When Li₂PtH₆ (lithium hexahydridoplatinate(IV)) [Fm-3m] is calculated with r2SCAN, the average Bader volume of Li is 3.8 Å^3, the average Bader volume of Pt is 21.6 Å^3 and the average Bader volume of H is 7.6 Å^3.